compound  space group  system  functional  remark  result
hydroxylated hexagonal La2O3(0001), with 10.0 OH per nm²  -  C atom (in C2H6AlO; bonded to 3 H and C) of the adsorbed product of the step O-AlEt2* + H2O → O-AlEt(OH)* + C2H6 (earlier: AlEt3 monomer binds at O-H and loses Et as C2H6), coverage 0.83 per nm²  r2SCAN ΔSCF on r2SCAN+rVV10 geometries  its lab check passed, but had no case like this; one of several forms of this termination; the surface is metastable, as it has a lower form; the product may have lower forms; a little less sure, as it converged slowly  EB(C 1s) (adsorbate-free surface E_vac = 0, calibrated to one experimental line) 289.05 eV
amorphous In-Zn-O with In:Zn = 1:3  -  O atom (of a hydroxyl; neighbours Zn at 2.06 Å (which has 4 O), Zn at 2.07 Å (4 O), Zn at 2.12 Å (4 O); H at 0.972 Å; 0.97 Å from the defect) at interstitial H (charge +1; as a hydroxyl; nearest metals Zn at 2.3 Å, Zn at 2.4 Å, Zn at 2.5 Å, Zn at 2.8 Å and In at 3.3 Å)  r2SCAN with a full core hole  such values missed their lab check; a learned potential made the glass; includes a lasting rearrangement of the glass  E_onset(with defect) − E_onset(without defect) for the same atom's O K-edge absorption 1.88 eV; change in oxygen K-edge X-ray absorption centroid energy from that of the same atom without the defect 0.46 eV
molecular O2 trapped interstitially in an amorphous In/Ga/Zn oxide, In:Ga:Zn = 3:1:1  -  relative to O2 gas with EF at the conduction band minimum, for a void-adjacent site whose q = 0 configuration is triplet O2 with neither O metal-bound  r2SCAN meta-GGA  a learned potential made the glass; not checked against measurements, and a related check on crystals missed; without dispersion; one site in one model; includes a lasting rearrangement of the glass  energy required to form the defect in charge state -2 0.10 eV
cubic TaN  Fm-3m, #225  unsupported (111) film with a thickness of 0.64 nm, made, 5 atomic layers, Ta-terminated on both sides, T = 300 K, transport along [1-21]  RPBE on rescaled r2SCAN geometries  not checked against measurements  ballistic conductance per unit width 5.89 G₀/nm; ballistic conductance per unit area 0.712 ×10¹⁵ S/m²; (G_bal/A)/(G_bal/A)_bulk 0.438; relative conductivity σ/σ_bulk (constant-τ approximation, same τ for both) 0.202
amorphous In-Ga-Zn-O (In:Ga:Zn = 5:1:6)  -  O atom (bonded to 3 In and 1 Zn; 2.62 Å from the defect) at interstitial H (charge +1; as a hydroxyl; nearest metals Zn at 2.4 Å, Zn at 2.4 Å, In at 2.6 Å, Ga at 2.7 Å and In at 2.9 Å)  LAK on r2SCAN geometries  such values missed their lab check; a learned potential made the glass  ¹⁷O NMR quadrupolar coupling parameter C_Q 1.86 MHz
orthorhombic Ni2Si  Pnma, #62  Mg-on-Ni substitution (MgNi), energetically preferred site among the inequivalent ones  RPBE on r2SCAN geometries  not checked against measurements  solution energy of Mg relative to bulk Mg and bulk Ni 1.12 eV
amorphous In2O3 with an O vacancy  -  180-atom supercell, sample 6  HSE06 + transition-state theory with r2SCAN prefactors  a learned potential made the glass; not checked against measurements; corrected for the glass's own relaxation  base-10 logarithm of the defect diffusivity in cm²/s at 100 °C in the +2 charge state -17.1; base-10 logarithm of the defect diffusivity in cm²/s at 200 °C in the +2 charge state -13.1
a free-standing (101) film of 6 cation layers cut from tetragonal (P42/nmc) Hf0.5Zr0.5O2  -  indexed on a 3.6 × 3.6 × 5.2 Å cell, Hf and Zr in alternate planes, bare, doped with 1 Ta for Hf and 1 N for O per 45 Å² cell, dopants in the outermost cation layer  r2SCAN on r2SCAN+rVV10 geometries  not checked against measurements; the doped film is only metastable  incorporation energy of Ta from monoclinic TaON, with monoclinic HfO2 as by-product 0.112 eV per Ta; change in vacuum-level offset upon doping (face nearer the dopants minus far face) 0.26 eV
V2N  P-31m  O trapped at a vacancy of N, the lowest of the inequivalent N sites, O next to 6 V, including the vacancy's formation, O taken from O2 gas, removed N referred to the pure element  RPBE on rescaled r2SCAN geometries  not checked against measurements  dissolution energy neglecting zero-point vibrations -0.71 eV; impurity solution energy after r2SCAN zero-point correction -0.67 eV
the reaction SiCl3I* → SiCl2I* + Cl* on Ni/Si-terminated NiSi(010) (axes b < a < c)  -  -  optB88-vdW//rev-vdW-DF2  the same calculation in rev-vdW-DF2 missed its lab check; only an estimate, as no saddle converged  energy barrier for the surface reaction from the adsorbed initial state 0.17 eV; ETS − E(gas-phase reactant) -0.54 eV
oxygen vacancy near the interface between Al2O3 and In-terminated InP(001)  -  0.1 Å into the amorphous Al2O3 from interface 1, the upper cation-terminated (001) face of InP against Al2O3, at a site bonded to 1 Al + 2 In  HSE06 hybrid DFT  one site in one model; a metastable level; includes a wider rearrangement of the stack; not converged with the cell's size; a lower structure may be missing; this method missed its lab check; includes rebonding  vertical charge transition level above the InP VBM (charge +2 → +1) 1.58 eV; Franck-Condon shift in the final state of the +2 → +1 charge transition 1.00 eV; ΔQ (+2/+1) 8.0 amu^½ Å
amorphous Ga-Zn-O with Ga:Zn = 1:2  -  O atom (bonded to 2 Ga and 2 Zn; to 2 Ga and 1 Zn without the defect; 3.93 Å from the defect) at interstitial H (charge -1; as a hydroxyl; nearest metals Ga at 2.4 Å, Zn at 2.5 Å, Zn at 2.5 Å, Zn at 2.7 Å and Zn at 2.7 Å)  LAK on r2SCAN geometries  such values missed their lab check; a learned potential made the glass; metals trap two of the electrons, and in HSE06 such forms are almost never as stable as charge +1; includes a lasting rearrangement of the glass  ¹⁷O NMR quadrupolar coupling parameter C_Q 2.89 MHz
α-cristobalite SiO2(101) with 4.9 single silanols per nm²  -  reaction O-SiH3* + MeNH2 → O-SiH2(NHMe)* + H2 (co-reactant's ligand exchange; following O-H* + SiH3(NiPr2) → O-SiH3* + HNiPr2; the grafted Si is bonded to one O of the surface), 1.63 nm² cell  HSE06-D3(BJ)//r2SCAN+rVV10 with a ωB97M-V cluster correction  not checked against measurements  reactant adsorption energy (negative if bound) -0.87 eV; reaction energy from separated reactants to separated products -0.80 eV; relative energy of the adsorbed product state before desorption (separated reactants = 0) -0.85 eV; desorption energy of the gas-phase product 0.06 eV
Si(001)-(2×1) with SB steps having rebonded edges and H passivation away from the reaction site  -  reaction SiH2Cl2(g) → SiH2Cl* + Cl* (dissociative adsorption) at two neighbouring rebonded atoms at a step's foot (bare Si and bare Si), lateral cell area of 4.73 nm²  r2SCAN+rVV10  this method missed its lab check on barriers; a lower path may exist  activation barrier relative to the adsorbed state 0.14 eV; ETS relative to separated reactants -0.21 eV; Ea,rev 2.33 eV; overall reaction barrier, maximum energy rise from any state to a subsequent state 0.14 eV
monoclinic HfO2, space group P21/c, with Al on 6.25% and Nb on 6.25% of cation sites  -  Hf28Al2Nb2O64 SQS supercell, one configuration, matched to the polar phase's (001) plane at -2% biaxial strain, own lowest-energy orientation  r2SCAN+rVV10  not checked against measurements  ΔE relative to the polar Pca2_1 film -38.9 meV per formula unit
sapphire (Al2O3)  -  Ta-on-Al substitution (TaAl), spin magnetic moments of 1 and 0 μB in charge states -3 and -4, respectively, metastable in charge state -4  HISS  one charge is never the lowest (negative U); such values missed their lab check  full width at half maximum of the emission band at 0 K for hole capture at charge -4 0.66 eV